Calculations on gaseous CoCl2 (name: cobalt dichloride) with ωB97M-V without VV10//ωB97X-D3(BJ) yield a μ_tot of 0.00 D.
Calculations on the isolated neutral Kr–Ba diatomic system (energies in the center-of-mass system, collision at zero impact parameter, lowest state found) with scalar-relativistic ωB97M-V (remark: not checked against measurements) yield a minimum approach distance at an energy of 1 eV of 2.714 angstrom, a minimum approach distance at an energy of 3 eV of 2.372 angstrom, a minimum approach distance at an energy of 10 eV of 1.998 angstrom, a minimum approach distance at an energy of 30 eV of 1.653 angstrom, a minimum approach distance at an energy of 100 eV of 1.280 angstrom and a minimum approach distance at an energy of 300 eV of 0.965 angstrom.
Calculations on a surface N atom (bonded to 2 H and Si, and to Hf of the adsorbate; 0.1 Å below the adsorbate-free surface's top heavy atom) beside the adsorbed product of the step N-H* + Hf(NEtMe)4 → N-Hf(NEtMe)3* + HNEtMe on (2×1)-reconstructed Si(100) surface with one Si–NH2 and one Si–H per dimer, all Si–NH2 on the same side of the row (areal coverage of 0.85 per square nanometer) with r²SCAN+rVV10 (remark: the product may have lower forms) yield a N–H bond length of 1.02 angstrom, a N–Si bond length of 1.80 angstrom and a surface–adsorbate N–Hf bond length of 2.50 angstrom.
Calculations on a free-standing (100) slab of polar orthorhombic (Pca21) HfO2 with 6 cation layers (polar axis along c, 1×2 supercell, clean surfaces, 2 La substituting for Hf in the second cation layer, 1 O vacancy, both per 51 Å² supercell) with r²SCAN on r²SCAN+rVV10 geometries (remark: the same calculation in r2SCAN+rVV10 missed its lab check; includes a move of the O vacancy to the surface; the doped film is only metastable with the dopants in the middle) yield a segregation energy E_seg relative to the centre of the film (negative if favourable) of -0.346 eV per La.
Calculations on an antiparallel bilayer of WS2 on MoS2 midway between AbA BaB and AbA CbC stacking (registry given bottom first, anions in caps, strained to a shared lattice constant a, symmetric dual-gate FET doping, electronic T = 300 K, frozen ions) with rev-vdW-DF2 (remark: not checked against measurements) yield an electronic free energy relative to AbA BaB stacking with 3×10¹³ holes per cm² of 22.44 meV per unit cell, an electronic free energy relative to AbA BaB stacking with 1×10¹³ holes per cm² of 21.95 meV per unit cell, an electronic free energy relative to AbA BaB stacking with 0.3×10¹³ holes per cm² of 21.70 meV per unit cell, an electronic free energy relative to AbA BaB stacking with no carriers of 21.59 meV per unit cell, an electronic free energy relative to AbA BaB stacking with 0.3×10¹³ electrons per cm² of 21.60 meV per unit cell and an electronic free energy relative to AbA BaB stacking with 1×10¹³ electrons per cm² of 21.67 meV per unit cell.
With scalar-relativistic Hartree-Fock, we obtain for the isolated neutral Ga–Tc diatomic system (lowest state found, E(AB) − E(A) − E(B)) (remark: not checked against measurements) an interatomic potential at 0.7 Å of 607.8 eV, an interatomic potential at 0.8 Å of 363.4 eV, an interatomic potential at 0.9 Å of 228.4 eV, an interatomic potential at 1 Å of 147.4 eV, an interatomic potential at 1.1 Å of 96.40 eV and an interatomic potential at 1.2 Å of 63.98 eV.
Calculations on the reaction Ru(CO)3(tmm·H)* + H2 → Ru(CO)2(tmm·H)(H2)* + CO on methylated amorphous SiO2 (a model of SiOCH), with 2.8 Si-CH3 and 1.4 OH per nm², carrying the product of O-H* + Ru(tmm)(CO)3 → O-Ru(CO)3(tmm·H)* (1.45 nm² cell) with HSE06-D3(BJ)//r²SCAN+rVV10 (remark: not checked against measurements; a lower path may exist; one patch of a glass that a learned potential made; the precursor's own reaction is doubtful; the slab may have a lower form) yield a ΔE‡ (from the adsorbed state) of 1.51 eV and an apparent activation energy relative to the separated reactants of 1.43 eV.
With r²SCAN, we obtain for a Zn atom (neighbours O at 1.94, 1.96 and 1.97 Å; nearest metal Zn at 2.67 Å; 1.73 Å from the defect) at an O vacancy (charge +1; the missing O was bonded to 4 Zn; nearest metals Zn at 1.7 Å, Zn at 1.7 Å, Zn at 2.2 Å, Zn at 3.2 Å and Zn at 3.3 Å) in a-Ga-Zn-O (cation ratio Ga:Zn = 1:2) (remark: a learned potential made the glass; the structure isn't a minimum in HSE06; this form is never the stable one in HSE06) an atomic s spin population ρs in the PAW sphere of 0.054 electrons, an atomic p spin population (PAW sphere) of 0.060 electrons and a spin-up minus spin-down d occupation in the atom's PAW sphere of 0.011 electrons.